Sn2InPd2RhY3 (Amm2, no. 38), (110) facet, 5.3 Å film by r2SCAN+SOC → D(E) averaged from about 0.2 eV below to about 0.2 eV above E_F 0.701 states/eV per atom
Pd7GaAs2 (I4/mmm), (100) surface, 5.9 Å film by WC (remark: doubtful: it includes the strain energy of another functional's geometry) → surface energy per unit area 1.37 J/m²